Calculated properties

baddeleyite-type hafnium(IV) oxide, H-C pair (H(i)–C(O)), on the O site with 3 Hf neighbours at a mean 2.08 Å, net spin 1 μB at charge +2 and 0 μB at charge +1 by HSE06 (remark: it has rearranged away from the named sites; one charge is never the lowest (negative U); such values missed their lab check) => luminescence band width at 0 K for capture of an electron by the defect with charge +2 0.53 eV
diamond cubic Si [Fd-3m], Pt on Si's site next to interstitial Na, net spin 1 μB at charge 0 and 0 μB at charge -1 by DD-r2SCAN (remark: the spin is unsure; such values missed their lab check) => 0 K emission peak width (FWHM) for capture of a VBM hole by the -1 charge state 0.12 eV
beta-trisilicon tetranitride, vacancy-Si pair (Vac(N)–Si(N)), on the N site with 3 Si neighbours at a mean 1.74 Å and the N site with 3 Si neighbours at a mean 1.74 Å, net spin 1 μB at charge -1 and 0 μB at charge -2 by DD-r2SCAN (remark: one charge is never the lowest (negative U); such values missed their lab check) => luminescence band width at 0 K for capture of an electron by the defect with charge -1 0.50 eV, 0 K emission peak width (FWHM) for capture of a VBM hole by the -2 charge state 0.54 eV
4H-carborundum, B-on-Si substitution (B(Si)), on the hexagonal site of Si, net spin 1 μB at charge 0 and 0 μB at charge -1 by HISS (remark: such values missed their lab check) => luminescence band width at 0 K for capture of an electron by the defect with charge 0 0.52 eV
gallium mononitride (GaN), vacancy-Sc pair (Vac(Ga)–Sc(Ga)), net spin 1 μB at charge -2 and 0 μB at charge -3 by DD-r2SCAN (remark: such values missed their lab check) => luminescence band width at 0 K for capture of an electron by the defect with charge -2 0.44 eV, 0 K emission peak width (FWHM) for capture of a VBM hole by the -3 charge state 0.39 eV
indium gallium zinc oxide (InGaZnO4) [P2/m, No. 10], N-on-O substitution (N(O)), with its cations ordered, on the O site with 2 Ga + 2 Zn neighbours at a mean 2.03 Å, net spin 2 μB at charge +1 and 1 μB at charge 0, in a metastable form at charge +1 by HISS (remark: one charge is never the lowest (negative U); such values missed their lab check) => luminescence band width at 0 K for capture of an electron by the defect with charge +1 0.53 eV
α-quartz SiO2 [P3221], Nb on Si's site, net spin 0 μB at charge +1 and 1 μB at charge 0 by r2SCAN (remark: such values missed their lab check) => 0 K emission peak width (FWHM) for capture of a VBM hole by the 0 charge state 0.63 eV
α-aluminum(III) oxide, Cd-on-Al substitution (Cd(Al)), net spin 1 μB at charge 0 and 0 μB at charge -1 by DD-r2SCAN (remark: such values missed their lab check) => luminescence band width at 0 K for capture of an electron by the defect with charge 0 0.76 eV, 0 K emission peak width (FWHM) for capture of a VBM hole by the -1 charge state 0.55 eV
gallium monoarsenide (GaAs), Ni-on-Ga substitution (Ni(Ga)), net spin 2 μB at charge -1 and 1 μB at charge -2 by r2SCAN (remark: one charge would lose its carrier to a band; such values missed their lab check) => 0 K emission peak width (FWHM) for capture of a VBM hole by the -2 charge state 0.11 eV
monoclinic zirconium(IV) oxide, Te-on-O substitution (Te(O)), on the O site with 3 Zr neighbours at a mean 2.09 Å, net spin 0 μB at charge +2 and 1 μB at charge +1, in a metastable form at charge +1 by HISS (remark: it has rearranged away from the named sites; one charge is never the lowest (negative U); the host also self-traps holes; such values missed their lab check) => 0 K emission peak width (FWHM) for capture of a VBM hole by the +1 charge state 0.53 eV
C [Fd-3m], F on C's site, net spin 2 μB at charge -1 and 1 μB at charge -2 by HSE06 (remark: such values missed their lab check) => 0 K emission peak width (FWHM) for capture of a VBM hole by the -2 charge state 0.18 eV
monoclinic gallium sesquioxide, Te-on-O substitution (Te(O)), on the O site with 3 Ga neighbours at a mean 1.91 Å, net spin 1 μB at charge +3 and 0 μB at charge +2 by r2SCAN (remark: one charge is never the lowest (negative U); such values missed their lab check) => luminescence band width at 0 K for capture of an electron by the defect with charge +3 0.45 eV
aluminium nitride (AlN), H interstitial (H(i)), net spin 1 μB at charge 0 and 0 μB at charge -1 by DD-r2SCAN (remark: one charge is never the lowest (negative U); such values missed their lab check) => luminescence band width at 0 K for capture of an electron by the defect with charge 0 0.79 eV, 0 K emission peak width (FWHM) for capture of a VBM hole by the -1 charge state 0.66 eV